With GGA-PBE, we obtain for As1 B1 Cs1 O8 P1 Zn1 in P1 (remark: doubtful: it includes the strain energy of another functional's geometry) a CsZnBP₂O₈–CsZnBAs₂O₈ mixing energy (P1̄ endmembers as reference) of 3.558 meV/atom.